{"compound": "Au2In2SeS3", "space_group": "C2, no. 5", "method": "GGA-PBEsol", "bulk modulus [GPa]": 33}